First-principles data

Ta2Ni on α-Ga2O3(0001) by r²SCAN with HSE06 band edges (remark: this method failed its lab check) → electron injection barrier -0.01 eV, hole injection barrier 4.63 eV